Computed values

* WS2 with 20% MoS2, doped with 10^16.8 cm⁻³ Ta, grown at 800 °C with anion share 1 and 10^−4 bar of hydrogen, annealed at 675 °C: VASP (PBEsol with hybrid band edges) (remark: hydrogen from H2 or its compound with the anion, whichever gives it the lower chemical potential; in holes, at the solubility limit) log10 of the doping limit per cm³ 19.10
* BaRh₂ (space group P4₃32, #212): r2SCAN net magnetic moment 0.00 μB/atom
* Rh₃Ga₃Ge₄ (space group Im3̄m, #229), (110) surface: learned potential, on a structure that it relaxed and DFT didn't adsorption energy of C by a learned potential, on a structure that it relaxed and DFT didn't 2.92 eV, adsorption energy of CH3 by a learned potential, on a structure that it relaxed and DFT didn't 0.46 eV, adsorption energy of C less that of CH3 by a learned potential, on a structure that it relaxed and DFT didn't 2.46 eV
* CsPt₂Au (space group R3̄m, #166), (0001) surface: r2SCAN surface energy 0.38 J/m2